Within r2SCAN+rVV10, barium sulfate (BaSO4) [P4/nmm, No. 129] is found to have a net magnetization of 0.00 Bohr magnetons per atom.

Within DFT (r2SCAN), O6TcTe2 [Pmmn, No. 59] is found to have a net magnetization of 0.00 Bohr magnetons per atom.

Within r2SCAN+rVV10, Ge2S6Si [P42/m, No. 84] is found to have a net magnetization of 0.00 Bohr magnetons per atom.

Within DFT (PBEsol), MgNi2Pd9Te2 [P4mm, No. 99] (remark: the magnetic order is undecided) is found to have a net magnetization of 0.16 Bohr magnetons per atom.

BaNS4V3 [P21, No. 4] was studied in hybrid DFT (HSE06) (remark: the magnetic order is undecided), where its net magnetization equals 0.00 Bohr magnetons per atom.

GaInNi2O5 [Cmcm, No. 63] was studied in r2SCAN+U, where its net magnetization equals 0.00 Bohr magnetons per atom.

Within hybrid DFT (HSE06), Al12O17 [P63/mmc] is found to have a net magnetization of 0.00 Bohr magnetons per atom.

Cu3Ga4Mn9 [P4/mmm, No. 123] was studied in DFT (r2SCAN), where its net magnetization equals 0.00 Bohr magnetons per atom.

HfIrO6Pt [Pmn21, No. 31] was studied in DFT (r2SCAN) (remark: the magnetic order is undecided), where its net magnetization equals 0.03 Bohr magnetons per atom.

Sc9B [P6322] was studied in DFT (r2SCAN), where its net magnetization equals 0.61 Bohr magnetons per atom.

Within DFT (r2SCAN), AlMn3Nb2 [P63/mmc, No. 194] is found to have a net magnetization of 0.00 Bohr magnetons per atom.

Within r2SCAN+rVV10, Ni2SeS [R-3m] is found to have a net magnetization of 0.00 Bohr magnetons per atom.

KNaO11P2Rb2Tc2 [R3, No. 146] was studied in hybrid DFT (HSE06), where its net magnetization equals 0.00 Bohr magnetons per atom.

Within DFT (r2SCAN), B4MgN4 [P-3m1, No. 164] is found to have a net magnetization of 0.00 Bohr magnetons per atom.

Co3In2P4 [P21/c, No. 14] was studied in r2SCAN+rVV10 (remark: the magnetic order is undecided), where its net magnetization equals 0.01 Bohr magnetons per atom.

Within r2SCAN+rVV10, YC3N5 [P2/m] is found to have a net magnetization of 0.00 Bohr magnetons per atom.

ZrTaV2Se6 [P3] was studied in r2SCAN+rVV10 (remark: the magnetic order is undecided), where its net magnetization equals 0.21 Bohr magnetons per atom.

Cr3CuS5 [Pna21, No. 33] was studied in DFT (r2SCAN) (remark: the magnetic order is undecided), where its net magnetization equals 0.67 Bohr magnetons per atom.

N3S2SeTa3 [P-31m, No. 162] was studied in B3LYP, where its net magnetization equals 0.00 Bohr magnetons per atom.

CrGa2Ni2 [P2/m, No. 10] was studied in DFT (r2SCAN), where its net magnetization equals 0.01 Bohr magnetons per atom.

FeGa6Ni4 [Immm, No. 71] was studied in DFT (r2SCAN), where its net magnetization equals 0.00 Bohr magnetons per atom.

Within DFT (r2SCAN), CrLiO3 [R3c, No. 161] is found to have a net magnetization of 0.20 Bohr magnetons per atom.

Within DFT (r2SCAN), LaS3Se3Tm3 [I213, No. 199] (remark: 4f moments left out) is found to have a net magnetization of 0.00 Bohr magnetons per atom.

vanadium(III) oxyfluoride (VOF) [Cmmm, No. 65] was studied in r2SCAN+U, where its net magnetization equals 0.00 Bohr magnetons per atom.

CCoMg [P42/mmc, No. 131] was studied in DFT (r2SCAN), where its net magnetization equals 0.00 Bohr magnetons per atom.

Within DFT (r2SCAN), CoGaNi6 [P-6m2, No. 187] is found to have a net magnetization of 0.64 Bohr magnetons per atom.

Ni4Pt3 [R-3m, No. 166] was studied in DFT (r2SCAN), where its net magnetization equals 0.59 Bohr magnetons per atom.

Within DFT (r2SCAN), CoTe12V3W2 [P3m1, No. 156] (remark: the magnetic order is undecided) is found to have a net magnetization of 0.18 Bohr magnetons per atom.

Within r2SCAN+rVV10, Sb2Si2Te [P-6m2, No. 187] is found to have a net magnetization of 0.00 Bohr magnetons per atom.

CuHK2Mn2Se4 [Aem2, No. 39] was studied in DFT (r2SCAN), where its net magnetization equals 0.00 Bohr magnetons per atom.

O17P8 [P21/m, No. 11] was studied in r2SCAN+rVV10, where its net magnetization equals 0.00 Bohr magnetons per atom.

AuCoCuSe3 [P4/nmm, No. 129] was studied in r2SCAN+rVV10, where its net magnetization equals 0.00 Bohr magnetons per atom.